Computed values

Task: estimate the rev-vdW-DF2 result for CHCO adsorbed on the Ru(101̄5) surface.
Answer: shortest C-Ru distance (adsorbate C, surface Ru) 2.07 angstrom, shortest O-Ru distance (adsorbate O, surface Ru) 2.08 angstrom, internal C-H bond length of the adsorbate 1.10 angstrom, C–C bond length in the adsorbate 1.43 angstrom and internal C-O bond length of the adsorbate 1.30 angstrom